Calculated properties

* Cu2ZnZr (space group P6_3/mmc): r2SCAN mean Bader effective charge QB of Zr 1.58 e, mean Bader effective charge QB of Cu -0.74 e, mean Bader effective charge QB of Zn -0.11 e